Computed values

compound; system; functional; remark; ¹⁷O C_Q [MHz]
a-InGaZnO₄ model prepared by cooling at 270 K/ps; "O atom (bonded to 1 Ga and 3 Zn; 3.20 Å from the defect) at an O vacancy (charge +2; the missing O was bonded to 1 In, 1 Ga and 2 Zn; nearest metals Ga at 2.2 Å, In at 2.4 Å, Zn at 2.7 Å, Zn at 2.9 Å and Ga at 3.3 Å)"; HSE06 on r2SCAN geometries; "such values missed their lab check; a learned potential made the glass"; -3.36